Within DFT-r2SCAN, the neutral V_{Te} defect (8-fold site) in Au2Te2Y7 (Imm2) (33-atom host supercell, chemical potentials taken from the elemental phases) is found to have a formation enthalpy of 4.47 eV. Within r²SCAN+SOC, the Sb_{P} defect in MgPPt5 (P4/mmm) (sublattice concentration 1/4) is found to have an average DOS within approximately ±0.4 eV of the Fermi level of 0.424 states/eV per atom. A 2D sheet of SSe5Zr3 (P31m) (number of layers: 2) was studied in DFT (LDA), where its calculated band-gap energy equals 0.45 eV. Within HSEsol, a (11-20)-oriented surface of Hg3MgTe4 (R3m) (9.2 Å thin film) is found to have a VBM depth below vacuum of 5.60 eV. Ni4PdV (F-43m) was studied in DFT-PBEsol (remark: doubtful: the average over energy may be far from the value at the Fermi level itself, and can even change the other way), where its average DOS within approximately ±0.4 eV of the Fermi level equals 1.018 states/eV per atom. Within PET-OMat-S (machine-learned potential), Ca2Ga7SrZn2 (R-3m) is found to have an elastic modulus C44 of 23.42 GPa, a Γ-point frequency of the computational cell's topmost phonon branch of 211.4 cm⁻¹, a SrCa2Zn9–SrCa2Ga9 mixing energy (R-3m endmembers as reference) of -35.57 meV per atom, a Poisson's ratio (Voigt–Reuss–Hill average) of 0.241, a polycrystalline longitudinal elastic wave velocity v_l of 3.981 km s⁻¹ and a polycrystalline transverse sound velocity of 2.325 km s⁻¹. ZrHf2Se3S3 (Cm) was studied in HSE06+D3(BJ) (remark: doubtful), where its m_e* equals 0.56 m0. The neutral V_{Al} defect (site 1 of 4) in Al4As3P (R3m) (calculated in a cell of 32 atoms) was studied in DFT-PBEsol (remark: doubtful), where its total magnetization of the cell equals 0.185 μB and its largest local magnetic moment (spin contribution) equals 0.028 μB. A (10-10)-oriented surface of lead monoselenide (P63/mmc) (14.6 Å thin film) was studied in DFT-HSE06, where its calculated lowest direct bandgap equals 0.667 eV. In the lab, bulk PbSe (rocksalt, Fm-3m) shows a smallest direct gap of 0.29 eV (300 K, direct). Within DFT-r2SCAN, MgY4AuZn2 (R-3m) is found to have a cell parameter a of 5.125 Å and a c-axis length of 25.13 Å. Within DFT-HSE06, Ag2CdSeSiTe3 (Cm) is found to have a volume per atom of 30.1 Å^3/atom. The neutral V_{Mg} defect in GaMgPd2 (P63/mmc) (calculated in a cell of 32 atoms) was studied in DFT-r2SCAN, where its mean radial displacement of the defect's first coordination shell (positive outward) equals -0.011 Å and its maximum atomic displacement in the host lattice equals 0.051 Å. The Au_{Ag} defect in AgAl3Ti2 (C2/m) (sublattice concentration 1/6) was studied in r²SCAN-L, where its average DOS within approximately ±0.4 eV of the Fermi level equals 0.517 states/eV per atom. A (11-20)-oriented surface of AuInSc (P-6m2) (7.0 Å thin film) was studied in r²SCAN+SOC (remark: doubtful: it includes the strain energy of another functional's geometry), where its E_surf equals 1.26 J/m². Ag2Al (P4/nmm) was studied in v2-sregTM (remark: doubtful), where its average DOS within approximately ±0.2 eV of the Fermi level equals 0.306 states/eV per atom. Within DFT-r2SCAN, a (110)-oriented surface of CoFe4Si (P4/mmm) (7.9 Å thin film) is found to have an E_surf of 2.08 J/m². Within DFT-HSE06, the neutral V_{P} defect (site 3 of 3) in Al3AsInP3 (Pmm2) (calculated in a cell of 64 atoms) is found to have a calculated largest energy gap near the Fermi level of 1.282 eV, a total magnetization of the cell of 1 μB and a largest local magnetic moment (spin contribution) of 0.122 μB. Br2ClI3Rb2W (Cm) was studied in DFT-HSE06 (remark: doubtful: it includes the strain energy of another functional's geometry), where its E_form equals -1.02 eV atom⁻¹. A (100)-oriented surface of HgMg2S4Zn (I-42m) (14.2 Å thin film) was studied in HISS+SOC, where its calculated lowest direct bandgap equals 3.226 eV. Within DFT-PBEsol, CrKNa2O4 (I-42m) is found to have an average DOS within approximately ±0.2 eV of the Fermi level of 0.584 states/eV per atom, a spin polarization near E_F of 100 %, an isotropic shear modulus μ (Hill approximation) of 18.23 GPa, an E_Hill of 48.00 GPa, an elastic modulus C11 of 100.4 GPa and an elastic modulus C12 of 22.25 GPa. The Os_{Ru} defect in F6PdRu (R-3) (sublattice concentration 1/4) was studied in r²SCAN-L (remark: doubtful: it includes the strain energy of another functional's geometry), where its ΔE_sub equals 0.66 eV. Within MACE-MPA-0 (machine-learned potential), a (010)-oriented surface of Cu6NiPt (C2/m) (5.5 Å thin film) is found to have an E_surf of 1.51 J/m². Within r²SCAN+SOC, Ag6Ba2Sr (P-31m) is found to have an average DOS within approximately ±0.4 eV of the Fermi level of 0.392 states/eV per atom. Within DFT-PBEsol, the neutral Al_{Si} defect in Al3LaSi (I4mm) (calculated in a cell of 25 atoms) is found to have an average DOS within approximately ±0.4 eV of the Fermi level of 0.457 states/eV per atom.